transition-state theory on rev-vdW-DF2//r²SCAN+rVV10 gives the reaction Hf(NMe2)4 → C8H23HfN4* + H* (by C-H scission; Hf(NMe2)4 = tetrakis(dimethylamido)hafnium) at a full inhibitor layer of 1,3-dimethylimidazol-2-ylidene (bound by IMe → C5H7N2* + ½ H2; 3.4 per nm²), less one molecule per cell, on clean W(110) (1.48 nm² cell, gas at 10 Pa) (remark: not checked against measurements; with estimated vibrations) a Arrhenius activation energy of the reaction from the adsorbed state (250 °C) of 0.53 eV, a log10 of the rate constant of the reaction from the adsorbed state in s⁻¹ (250 °C) of 3.4, a log10 of the reverse rate constant in s⁻¹ (250 °C) of 4.2 and a log10 of the reaction probability per collision (250 °C) of -8.5. transition-state theory on r²SCAN+rVV10 predicts that the reaction O-H* + Ru(EtCp)2 → O-Ru(EtCp)* + EtCpH (Ru(EtCp)2 = bis(ethylcyclopentadienyl)ruthenium) on amorphous MoO3 with 4.1 OH per nm² (a model of molybdenum's native oxide) (1.46 nm² cell, gas at 10 Pa) (remark: this method missed its lab check on sticking probabilities; an electron probably moves on adsorption; its electronic state is in doubt; one patch of a glass that a learned potential made; the adsorbed molecule is an ion) has a Arrhenius activation energy of the reaction from the adsorbed state (250 °C) of 1.35 eV, a log10 of the prefactor of the reaction from the adsorbed state in s⁻¹ (250 °C) of 11.7 and a log10 of the rate constant of the reaction from the adsorbed state in s⁻¹ (250 °C) of -1.3. transition-state theory on rev-vdW-DF2//r²SCAN+rVV10 predicts that the reaction Ru(EtCp)2 → C14H17Ru* + H* (by C-H scission; Ru(EtCp)2 = bis(ethylcyclopentadienyl)ruthenium) at a full inhibitor layer of C6H6 (bound by C6H6 → C6H6*; 2.5 per nm²) on bare Ru(0001) (1.57 nm² cell, gas at 10 Pa) (remark: not checked against measurements; includes a rearrangement of the surface; the inhibitors move aside, over an unknown barrier; with estimated vibrations) has a Arrhenius activation energy of the reaction from the adsorbed state (250 °C) of 1.48 eV, a log10 of the rate constant of the reaction from the adsorbed state in s⁻¹ (250 °C) of -1.4, a log10 of the reverse rate constant in s⁻¹ (250 °C) of 6.9 and a log10 of the reaction probability per collision (250 °C) of -14.0. transition-state theory on optB88-vdW//r²SCAN+rVV10 gives the reaction [C2H3O2]* + MoF6 → F* + [C2H3O2]MoF5 at a full inhibitor layer of acetic acid (bound by AcOH + OH* → C2H3O2* + H2O; 3.4 per nm²), less one molecule per cell, on amorphous SiO2 with 4.1 OH per nm² (1.45 nm² cell, gas at 10 Pa) (remark: not checked against measurements; from a constrained structure, not a true saddle; one patch of a glass that a learned potential made; the slab has a lower form; with estimated vibrations) a Arrhenius activation energy of the reaction from the adsorbed state (400 °C) of 0.83 eV, a log10 of the rate constant of the reaction from the adsorbed state in s⁻¹ (400 °C) of 7.0, a log10 of the reverse rate constant in s⁻¹ (400 °C) of 1.2 and a log10 of the reaction probability per collision (400 °C) of -8.0. transition-state theory on rev-vdW-DF2//r²SCAN+rVV10 gives the reaction NH2* + triazole → C2H2N3* + NH3 (triazole = 1,2,4-triazole) on amorphous Si3N4 with 4.3 NH2 and 4.3 NH per nm² (1.16 nm² cell, gas at 10 Pa) (remark: this method missed its lab check on sticking probabilities; a lower path may exist; its edge-sharing tetrahedra may be unusually reactive; one patch of a glass that a learned potential made; the slab has a lower form) a Arrhenius activation energy of the reaction from the adsorbed state (250 °C) of 1.34 eV, a log10 of the rate constant of the reaction from the adsorbed state in s⁻¹ (250 °C) of -0.5, a log10 of the reverse rate constant in s⁻¹ (250 °C) of 0.9 and a log10 of the reaction probability per collision (250 °C) of -8.8. transition-state theory on r²SCAN+rVV10 gives the reaction Mo(PhEt)2 → C16H19Mo* + H* (by C-H scission; Mo(PhEt)2 = bis(ethylbenzene)molybdenum) at a full inhibitor layer of 3-hexyne (bound by hexyne → C6H9* + ½ H2; 3.3 per nm²), less one molecule per cell, on bare Mo(110) (1.54 nm² cell, gas at 10 Pa) (remark: not checked against measurements; with estimated vibrations) a Arrhenius activation energy of the reaction from the adsorbed state (250 °C) of 0.45 eV, a log10 of the prefactor of the reaction from the adsorbed state in s⁻¹ (250 °C) of 12.5, a log10 of the rate constant of the reaction from the adsorbed state in s⁻¹ (250 °C) of 8.1 and a log10 of the reverse rate constant in s⁻¹ (250 °C) of 1.4. transition-state theory on optB88-vdW//r²SCAN+rVV10 predicts that the reaction [C2H5O]* + Hf(NMe2)4 → NMe2* + [C2H5O]Hf(NMe2)3 (Hf(NMe2)4 = tetrakis(dimethylamido)hafnium) at a full inhibitor layer of ethanol (bound by EtOH + OH* → C2H5O* + H2O; 5.4 per nm²) on amorphous Al2O3 with 7.2 OH per nm² (1.11 nm² cell, gas at 10 Pa) (remark: not checked against measurements; from a constrained structure, not a true saddle; one patch of a glass that a learned potential made; the products lie above the transition state; the slab has a lower form; with estimated vibrations) has a Arrhenius activation energy of the reaction from the adsorbed state (250 °C) of 1.18 eV, a log10 of the rate constant of the reaction from the adsorbed state in s⁻¹ (250 °C) of -1.4 and a log10 of the reaction probability per collision (250 °C) of -11.4. transition-state theory on r²SCAN+rVV10 predicts that the reaction Mo(NtBu)2(NMe2)2 → Mo(NtBu)2(NMe2)* + NMe2* (Mo(NtBu)2(NMe2)2 = bis(tert-butylimido)bis(dimethylamido)molybdenum) at a full inhibitor layer of acetic acid (bound by AcOH → C2H3O2* + ½ H2; 5.6 per nm²), less one molecule per cell, on pristine (100) surface of TiN (1.78 nm² cell, gas at 10 Pa) (remark: not checked against measurements; a structure isn't fully relaxed; from a constrained structure, not a true saddle; with estimated vibrations) has a Arrhenius activation energy of the reaction from the adsorbed state (250 °C) of 2.07 eV, a log10 of the prefactor of the reaction from the adsorbed state in s⁻¹ (250 °C) of 8.6, a log10 of the rate constant of the reaction from the adsorbed state in s⁻¹ (250 °C) of -11.3, a log10 of the reverse rate constant in s⁻¹ (250 °C) of 2.1 and a log10 of the forward rate per site in s⁻¹, ignoring the reverse reaction (250 °C) of -17.1. transition-state theory on r²SCAN+rVV10 predicts that the reaction [C4H9S]* + MoO2Cl2 → Cl* + [C4H9S]MoO2Cl at a full inhibitor layer of butanethiol (bound by BuSH → C4H9S* + H*; 0.8 per nm²) on bare amorphous HfO2 (1.19 nm² cell, gas at 10 Pa) (remark: not checked against measurements; an unconfirmed saddle; one patch of a glass that a learned potential made; with estimated vibrations) has a Arrhenius activation energy of the reaction from the adsorbed state (400 °C) of 1.41 eV, a log10 of the prefactor of the reaction from the adsorbed state in s⁻¹ (400 °C) of 13.2, a log10 of the rate constant of the reaction from the adsorbed state in s⁻¹ (400 °C) of 2.7 and a log10 of the reaction probability per collision (400 °C) of 0.0. transition-state theory on r²SCAN+rVV10 gives the reaction O-H* + Ru(C6H6)(chd) → O-Ru(C6H6)(chd·H)* (Ru(C6H6)(chd) = (benzene)(1,3-cyclohexadiene)ruthenium) on a-Ta2O5 (4.7 OH/nm²) (1.27 nm² cell, gas at 10 Pa) (remark: this method missed its lab check on sticking probabilities; a lower path may exist; one patch of a glass that a learned potential made; the slab has a lower form) a Arrhenius activation energy of the reaction from the adsorbed state (250 °C) of 0.49 eV, a log10 of the prefactor of the reaction from the adsorbed state in s⁻¹ (250 °C) of 12.5, a log10 of the rate constant of the reaction from the adsorbed state in s⁻¹ (250 °C) of 7.7 and a log10 of the forward rate per site in s⁻¹, ignoring the reverse reaction (250 °C) of 4.0. transition-state theory on optB88-vdW//r²SCAN+rVV10 gives the reaction BuSH → SBu* + H* (by S-H scission; BuSH = butanethiol) on clean TiSi2(001) with the C54 structure (1.57 nm² cell, gas at 10 Pa) (remark: r2SCAN+rVV10 missed its lab check on sticking probabilities; the slab has a lower form) a Arrhenius activation energy of the reaction from the adsorbed state (250 °C) of 0.22 eV, a log10 of the rate constant of the reaction from the adsorbed state in s⁻¹ (250 °C) of 10.8, a log10 of the reverse rate constant in s⁻¹ (250 °C) of 4.3 and a log10 of the reaction probability per collision (250 °C) of 0.0. transition-state theory on optB88-vdW//r²SCAN+rVV10 predicts that the reaction O-H* + Hf(NMe2)4 → O-Hf(NMe2)3* + HNMe2 (Hf(NMe2)4 = tetrakis(dimethylamido)hafnium) at a full inhibitor layer of bis(dimethylamino)dimethylsilane (bound by SiMe2(NMe2)2 + H* → SiC4H12N* + C2H7N; 2.0 per nm²), less one molecule per cell, on a-TiO2 (4.1 OH/nm²) (1.46 nm² cell, gas at 10 Pa) (remark: not checked against measurements; an unconfirmed saddle; one patch of a glass that a learned potential made; with estimated vibrations) has a Arrhenius activation energy of the reaction from the adsorbed state (250 °C) of 0.74 eV, a log10 of the rate constant of the reaction from the adsorbed state in s⁻¹ (250 °C) of 5.9, a log10 of the reverse rate constant in s⁻¹ (250 °C) of 6.1 and a log10 of the reaction probability per collision (250 °C) of 0.0.